DFT results

Task: estimate the PBEsol result for cubic BiCuCa in F-43m.
Answer: density ρ 7.298 g/cm^3, ⟨d_NN⟩ 2.848 Å, a-axis length 6.577 Å and shortest distance between bismuth and a neighbouring atom 2.848 Å

Q: What does PBEsol give for triclinic Pd2TeSeS2 in P1 (P1 order with 44% unlike pairs)?
A: The density ρ is 6.323 g/cm^3, the ⟨d_NN⟩ is 2.331 Å, the a-axis length is 8.143 Å, the lattice constant b is 8.155 Å and the lattice constant c is 9.533 Å.

Task: estimate the r²SCAN result for monoclinic Bi3Cu3Te5Se in Cm (remark: doubtful: the cells may differ in a second way, such as a distortion that only some of them made, so their differences needn't come from the stated change).
Answer: density ρ 7.374 g/cm^3

Q: What does PBEsol give for monoclinic Tl4Hg2SeO in P2/m?
A: The density ρ is 10.03 g/cm^3, the ⟨d_NN⟩ is 2.801 Å, the a-axis length is 7.063 Å, the lattice constant b is 3.957 Å, the lattice constant c is 8.093 Å and the conventional unit cell angle β is 105.9 °.

Q: What does r²SCAN give for tetragonal Cr3Mo2 in I4/mmm?
A: The density ρ is 8.809 g/cm^3, the ⟨d_NN⟩ is 2.556 Å, the a-axis length is 2.971 Å, the lattice constant c is 14.86 Å and the avg. NN distance at the Mo site (14 neighbors) is 2.751 Å.

Task: estimate the PBEsol result for In6Al2O in Fm-3m.
Answer: density ρ 6.308 g/cm^3, ⟨d_NN⟩ 2.552 Å, a-axis length 9.280 Å and mean distance between the In site and its first-shell neighbors 2.344 Å

Task: estimate the PBEsol result for tetragonal Ga4Cu2VZr in P4mm.
Answer: density ρ 7.646 g/cm^3, ⟨d_NN⟩ 2.590 Å, a-axis length 3.784 Å, lattice constant c 8.312 Å and mean distance between the Ga site and its first-shell neighbors 2.717 Å

Q: What does PBEsol give for Cu3Co5 in Pmm2?
A: The density ρ is 9.373 g/cm^3, the ⟨d_NN⟩ is 2.418 Å, the a-axis length is 2.446 Å, the lattice constant b is 8.083 Å, the lattice constant c is 4.349 Å and the avg. NN distance at the Cu site (12 neighbors) is 2.487 Å.

Experiment gives GaCr2N (hexagonal, P63/mmc) a density of 6.82 g/cm³ (calculated from lattice parameters).
Q: What does r²SCAN give for rhombohedral GaCr2N in R-3m?
A: The density ρ is 6.645 g/cm^3, the ⟨d_NN⟩ is 2.184 Å, the a-axis length is 2.911 Å, the lattice constant c is 19.18 Å and the shortest distance between gallium and a neighbouring atom is 2.665 Å.

Task: estimate the rev-vdW-DF2 result for trigonal ReTiTe4 in P-3m1.
Answer: density ρ 7.812 g/cm^3, ⟨d_NN⟩ 2.742 Å, a-axis length 3.694 Å, lattice constant c 26.78 Å and avg. NN distance at the Te site (3 neighbors) 2.744 Å

Task: estimate the HSE06 result for tetragonal TlBa2O3F in P4/nmm.
Answer: density ρ 7.064 g/cm^3, ⟨d_NN⟩ 2.351 Å, a-axis length 4.276 Å, lattice constant c 14.04 Å and avg. NN distance at the Tl site (5 neighbors) 2.179 Å

Q: What does r²SCAN give for rhombohedral SnCd4S2Se3 in R-3m?
A: The density ρ is 6.348 g/cm^3, the ⟨d_NN⟩ is 2.807 Å, the a-axis length is 4.005 Å, the lattice constant c is 49.12 Å and the avg. NN distance at the Cd site (6 neighbors) is 2.807 Å.

Q: What does PBEsol give for monoclinic NiPdFePt in P2/m?
A: The density ρ is 13.14 g/cm^3, the ⟨d_NN⟩ is 2.607 Å, the a-axis length is 4.506 Å, the lattice constant b is 2.684 Å, the lattice constant c is 4.643 Å and the conventional unit cell angle β is 110.5 °.

Task: estimate the PBEsol result for trigonal In2CuAu2Co in P3m1.
Answer: density ρ 12.78 g/cm^3, ⟨d_NN⟩ 2.643 Å, a-axis length 4.473 Å, lattice constant c 5.592 Å and avg. NN distance at the Co site (11 neighbors) 2.814 Å

Q: What does r²SCAN+D3(BJ) give for C3H9ISn in P21/m?
A: The density ρ is 2.550 g/cm^3, the ⟨d_NN⟩ is 1.284 Å, the a-axis length is 6.709 Å, the lattice constant b is 8.253 Å, the lattice constant c is 6.869 Å and the conventional unit cell angle β is 95.37 °.

Q: What does r²SCAN give for trigonal Hg4SnS5 in P3m1?
A: The density ρ is 6.538 g/cm^3, the ⟨d_NN⟩ is 2.588 Å, the a-axis length is 4.199 Å, the lattice constant c is 35.98 Å and the avg. NN distance at the Sn site (4 neighbors) is 2.808 Å.

Experimentally, unstrained AgBC4N4 (cubic, P-43m) has a density of 1.964 g/cm³ (X-ray density).
Q: What does HSE06 give for cubic AgBC4N4 in P-43m (-1.6% biaxial strain in the (001) plane)?
A: The density ρ is 1.922 g/cm^3, the ⟨d_NN⟩ is 1.306 Å, the minimum first-shell distance around N is 1.151 Å, the longest center-to-vertex distance in the N coordination polyhedron is 1.151 Å and the strain along the (001) plane normal is 2.770 %.

When ReTe2 (orthorhombic, Pbca) is measured, the density is 9.712 g/cm³ (X-ray density).
Task: estimate the rev-vdW-DF2 result for hexagonal ReTe2 in P-6m2.
Answer: density ρ 9.356 g/cm^3, ⟨d_NN⟩ 2.703 Å, a-axis length 3.702 Å, lattice constant c 26.40 Å and avg. NN distance at the Re site (6 neighbors) 2.703 Å

Task: estimate the r²SCAN result for V3In in P4/mmm.
Answer: density ρ 7.334 g/cm^3, ⟨d_NN⟩ 2.630 Å, a-axis length 3.123 Å, lattice constant c 6.212 Å and mean distance between the V site and its first-shell neighbors 2.737 Å

Q: What does r²SCAN give for HfV6P4 in P-6m2?
A: The density ρ is 6.832 g/cm^3, the ⟨d_NN⟩ is 2.417 Å, the a-axis length is 7.235 Å, the lattice constant c is 3.260 Å and the mean distance between the V site and its first-shell neighbors is 2.566 Å.

Task: estimate the r²SCAN result for SnSeS in P4/mbm.
Answer: density ρ 5.247 g/cm^3, ⟨d_NN⟩ 2.510 Å, a-axis length 6.264 Å, lattice constant c 7.413 Å and avg. NN distance at the Sn site (8 neighbors) 3.092 Å

Task: estimate the r²SCAN result for orthorhombic Co2Cr2NbTa in Imm2.
Answer: density ρ 10.59 g/cm^3, ⟨d_NN⟩ 2.490 Å, a-axis length 4.646 Å, lattice constant b 4.899 Å, lattice constant c 6.831 Å and avg. NN distance at the Co site (6 neighbors) 2.417 Å

Task: estimate the HSE06 result for triclinic Cd2ZnC10N4O8H14Cl4 in P-1.
Answer: density ρ 2.240 g/cm^3, ⟨d_NN⟩ 1.313 Å, a-axis length 6.661 Å, lattice constant b 8.315 Å, lattice constant c 10.63 Å and avg. NN distance at the Zn site (4 neighbors) 2.108 Å

Q: What does r²SCAN give for tetragonal Au4MgP2 in P4_2/mnm?
A: The density ρ is 11.08 g/cm^3, the ⟨d_NN⟩ is 2.398 Å, the a-axis length is 8.044 Å, the lattice constant c is 4.049 Å and the avg. NN distance at the Au site (9 neighbors) is 2.923 Å.